Calculated properties

r2SCAN meta-GGA predicts that Cr incorporated on the In sublattice in bixbyite In2O3 in Ia-3, #206 (neutral defect with 3 unpaired electrons at the In(C2) site) has an on-site force constant of Cr along the softest direction of 14.1 eV/Å², an intermediate principal value of the onsite force-constant tensor Φ_ii of the chromium atom of 17.1 eV/Å² and an on-site spring constant k_max of chromium in the direction of greatest stiffness of 18.3 eV/Å².